{"formula": "wurtzite ZnO", "sg": "P63mc", "xc": "DFT (r2SCAN)", "electron band mass [m₀]": 0.21, "lab value": "electron mass 0.23 m_e (wurtzite, band mass, high-frequency limit, cyclotron resonance)"}
{"formula": "La₅Pt₂Sn", "sg": "#140", "xc": "DFT (r2SCAN)", "magnetization M [μ_B/atom]": 0.06}
{"formula": "AuBaGe₂SiSr", "sg": "#69", "xc": "DFT (r2SCAN)", "remark": "metallic, and in good metals electrons carry most of the heat", "Pugh's ductility index (B/G)": 1.44, "longitudinal wave velocity [km s⁻¹]": 4.22, "sound velocity vT (shear mode) [km s⁻¹]": 2.53, "average sound velocity [km s⁻¹]": 2.80, "θ_Debye [K]": 282, "lower limit of lattice thermal conductivity [W/(m·K)]": 0.59}
{"formula": "CGe₂Mo₂Y", "sg": "#123", "xc": "DFT (r2SCAN)", "remark": "metallic, and in good metals electrons carry most of the heat", "Pugh's ductility index (B/G)": 2.22, "longitudinal wave velocity [km s⁻¹]": 6.10, "sound velocity vT (shear mode) [km s⁻¹]": 3.24, "average sound velocity [km s⁻¹]": 3.62, "θ_Debye [K]": 425, "lower limit of lattice thermal conductivity [W/(m·K)]": 1.1}